First-principles data

With r2SCAN+rVV10, we obtain for Sc5Ga2Sb (I4/mcm) an enthalpy of formation of -0.74 eV/atom.

With r²SCAN, we obtain for ScGa2 (Cmmm) an enthalpy of formation of -0.57 eV/atom.

Calculations on DyCoSn2 (P4/nmm) with r2SCAN+rVV10 yield an enthalpy of formation of -0.42 eV/atom.

With r2SCAN+U, we obtain for SrMn23F48 (P1) an enthalpy of formation of -3.00 eV/atom.

With HSE06, we obtain for Ag3CuS2 (I41/a) an enthalpy of formation of -0.18 eV/atom.

With HSE06+D3, we obtain for TiW7S16 (P-6m2) an enthalpy of formation of -0.93 eV/atom.

Calculations on Sr2NbO4 (I4/mmm) with r2SCAN+rVV10 yield an enthalpy of formation of -3.10 eV/atom.

Calculations on ZnV2O4 (I41/a) with r2SCAN+U yield an enthalpy of formation of -2.34 eV/atom.

With r²SCAN, we obtain for monoclinic BiSbO4 (C2/c) an enthalpy of formation of -1.08 eV/atom.

Calculations on SrCa2O3 (Immm) with r²SCAN yield an enthalpy of formation of -3.11 eV/atom.

Calculations on Pt8AuSn7S8 (P1) with r²SCAN yield an enthalpy of formation of -0.54 eV/atom.

With r2SCANh, we obtain for Mg8Cd15SnS24 (P1) (no spin) an enthalpy of formation of -1.09 eV/atom.